A lutetium-for-hafnium substitution (LuHf) in HfS3 (P21/m) (1 out of 8) was studied in r²SCAN+D3(BJ) (remark: doubtful: the moment doesn't fit the electron count, so bands are partly filled on this k-mesh), where its net magnetic moment of the simulation cell (spin only) equals 0.876 Bohr magnetons and its maximum spin magnetic moment on a single atom equals 0.071 Bohr magnetons.
A zinc-for-iron substitution (ZnFe) in cubic perovskite FeSrO3 (Pm-3m) (1 out of 8) was studied in r²SCAN (remark: doubtful), where its spin polarization near EF equals 8.78 %.
AgZn2GaSe4 (I-42m) was studied in HSE, where its theoretical width of the largest electronic gap close to EF equals 1.846 eV and its theoretical ε(lowest unoccupied) − ε(highest occupied) equals 1.846 eV.
Within r²SCAN, a rhenium-for-gold substitution (ReAu) in B11 AuTi (1 out of 16) is found to have a ΔE_sub of 1.73 eV.
Hf2ZrSnO8 (P-42m) was studied in AM05, where its electron band mass equals 0.88 m_0.
Within GGA-PBEsol, the (010) facet of ZnRu6V5 (Cmmm) (12.6 Å thick) is found to have an E_surf of 2.98 J m⁻².
Within HSE, Ag3CrS4 (I-42m) is found to have a maximum spin magnetic moment on a single atom of 2.012 Bohr magnetons.
Zn2AgCuRb2S4 (C2/m) was studied in optB88-vdW, where its ΔE_mix vs. Cmme RbAgZnS2 and Cmme RbCuZnS2 equals -1.401 meV per atom.
Within PET-MAD-S 1.6 (machine-learned potential), Ba3Ca4 (I4/mmm) (remark: doubtful: it relaxed to a cell whose proportions differ from the given one's by over 8%) is found to have a Voigt–Reuss–Hill shear modulus of 5.65 GPa, a Young's modulus (Voigt–Reuss–Hill average) of 14.61 GPa, an elastic stiffness coefficient c11 of 14.37 GPa, an elastic stiffness coefficient c12 of 11.62 GPa, an elastic stiffness coefficient c13 of 10.82 GPa and an elastic stiffness coefficient c33 of 11.88 GPa.
AgScFr2Cl6 (Fm-3m) was studied in TPSS, where its ΔHf equals -1.80 eV/atom.
Within MACE-MPA-0 (machine-learned potential), the (10-10) surface of Ag3Sn (P63/mmc) (10.3 Å film) is found to have an E_surf of 0.55 J m⁻².
Within DFT-LDA, the (100) surface of BaGa (I4/mmm) (14.6 Å film) is found to have a D(E) averaged from about 0.2 eV below to about 0.2 eV above EF of 0.837 states/eV per atom.
Within HSE, MoBi2O6 (Aea2) is found to have a theoretical electronic band gap of 3.10 eV. Experiment gives MoBi2O6 (Pca21) an optical gap of 2.66 eV (powder, microspheres, Tauc plot).
InPd2RuMg3Ge2 (Amm2) was studied in HSE, where its volume equals 16.8 Å³/atom.
Within GGA-PBEsol, the (010) surface of NaAuI3 (C2/m) (8.1 Å film) is found to have a CBM depth below vacuum of 5.24 eV.
Within r²SCAN, Hf substituting for Ti in B19 TiPd (Pmma) (1 in 16) is found to have a D(E) averaged from about 0.4 eV below to about 0.4 eV above EF of 1.048 states/eV per atom.
Within BLYP, a (001)-cut slab of AgCl (with a thickness of about 8 Å) is found to have a CBM depth below vacuum of 4.35 eV.
Within GGA-PBEsol, a tin-for-aluminum substitution (SnAl) (next to 6 Al and 6 Cu) in Al2Cu3Ni3 (P3m1) (doped with 12.5% tin) is found to have a D(E) averaged from about 0.4 eV below to about 0.4 eV above EF of 0.783 states/eV per atom, a spin polarization near EF of -36.34 %, a net magnetic moment of the simulation cell (spin only) of 4.837 Bohr magnetons and a maximum spin magnetic moment on a single atom of 0.594 Bohr magnetons.
Ru3V3Nb2 (Cmmm) was studied in MS-PBEl (remark: doubtful: it includes the strain energy of another functional's geometry), where its ΔE_mix vs. Cmmm V5Ru3 and Cmmm Nb5Ru3 equals 43.78 meV per atom.
Ru5Cr (Cm) was studied in r²SCAN, where its lattice parameter along the a axis equals 9.639 Å, its b equals 2.689 Å and its c-axis length equals 6.282 Å.
Within HSE, BiCa2F (P21/c) is found to have a shortest nearest-neighbor distance of 2.288 Å.
The (10-11) facet of YLaO3 (P6/mmm) (16.2 Å thick) was studied in HSE12, where its valence band maximum below the vacuum level equals 5.01 eV.
A neutral oxygen vacancy (VO) (site 2 of 3) in Ti3NbO8 (C2/m) (36-site supercell) was studied in HSE, where its D(E) averaged from about 0.4 eV below to about 0.4 eV above EF equals 0.352 states/eV per atom.
Ni2CeGe2 (I4/mmm) was studied in SCAN+rVV10, where its R(589 nm) equals 44.90 %, its real refractive index (589 nm) equals 2.209, its k (589 nm) equals 2.395, its real refractive index (193 nm) equals 1.840 and its k (193 nm) equals 2.341.